4-methylamino-3-penten-2-one adsorbed on hydroxylated α-Al2O3(0001), with 15.3 bridging OH per nm², coverage 0.73 per nm², intact by ωB97M-V//r2SCAN+rVV10 (remark: not checked against measurements) -> E_ads (negative for stable adsorption) -1.05 eV
H2 on H-precovered Mo(110) (10.7 H/nm²), A = 1.12 nm² by optB88-vdW//rev-vdW-DF2 (remark: the same calculation in rev-vdW-DF2 missed its lab check on clean surfaces; it may split as it lands) -> adsorption energy (negative values indicate binding) -0.11 eV, change in adsorbate binding energy from the clean surface (positive = weakened, negative = strengthened) 0.24 eV
Al(N(CH3)2)3 adsorbed on Al/Ni-terminated NiAl(110) by rev-vdW-DF2 (remark: this method missed its lab check) -> adsorption energy (negative values indicate binding) -2.57 eV, formation energy w.r.t. Al(s) + CH4(g) + NH3(g) + H2(g) 2.40 eV
atomic Cl adsorbed on Ru(0001) precovered with 23.6 B per nm², 1.02 nm² cell by rev-vdW-DF2 (remark: this method missed its lab check on clean surfaces; the surface itself rearranges; the layer has a lower arrangement that the search missed; the search may have missed a lower arrangement of the layer) -> adsorption energy (negative values indicate binding) -3.37 eV, change in adsorbate binding energy from the clean surface (positive = weakened, negative = strengthened) 0.65 eV
SiHMe(OEt)2 adsorbed on α-cristobalite SiO2(101) with 4.9 single silanols per nm², undissociated, 0.61 molecules/nm² by rev-vdW-DF2//r2SCAN+rVV10 (remark: the same calculation in r2SCAN+rVV10 missed its lab check) -> E_ads (negative for stable adsorption) -0.99 eV
SiCl4 adsorbed on the clean m-ZrO2(-111) surface, undissociated, 0.75 molecules/nm² by HSE06-D3//r2SCAN+rVV10 (remark: not checked against measurements; at best metastable, as a reacted form is lower in r2SCAN+rVV10) -> E_ads (negative for stable adsorption) -2.04 eV
GaMe3 adsorbed on chlorinated monoclinic HfO2(-111), with 2.3 terminal Cl and 6.9 bridging Cl per nm², undissociated, 0.76 molecules/nm² by rev-vdW-DF2//r2SCAN+rVV10 (remark: not checked against measurements) -> E_ads (negative for stable adsorption) -0.44 eV
CH3CCH adsorbed on the nitrogen-terminated (10-11) face of epsilon-phase TaN by r2SCAN+rVV10//rev-vdW-DF2 (remark: the same calculation in rev-vdW-DF2 missed its lab check) -> adsorption energy (negative values indicate binding) -3.88 eV, formation energy relative to CH4(g) and H2(g) 1.43 eV